Calculated properties

tetragonal BaPbSr2Hf4O12 in I4/mmm, #139 by DFT-r2SCAN (remark: doubtful: it includes the strain energy of another functional's geometry) → ΔE_f -3.50 eV/atom
monoclinic ordered W0.25Mo0.75S1.5Te0.5 in Pm, #6 by PBE+D3(BJ) → ΔE_f -0.76 eV/atom
In5Ga3O12 in P1 by SevenNet-0 (machine-learned potential) → ΔE_f -1.64 eV/atom
Pd2GeSi in Pmn21 by DFT-PBE → ΔE_f -0.49 eV/atom
orthorhombic ordered Ta0.5Nb0.5N in Imm2, #44 by rev-vdW-DF2 (remark: doubtful: it includes the strain energy of another functional's geometry) → ΔE_f -1.36 eV/atom
Hf6S10TeSe, free-standing 2D crystal by DFT (LDA) (remark: doubtful: it includes the strain energy of another functional's geometry) → ΔE_f -1.52 eV/atom
MnP-type NiGe by DFT-PBE (remark: doubtful: it includes the strain energy of another functional's geometry) → ΔE_f -0.28 eV/atom
Bi3TeSe2 in P3m1 by MACE-MPA-0+D3(BJ) (machine-learned potential) → ΔE_f -0.33 eV/atom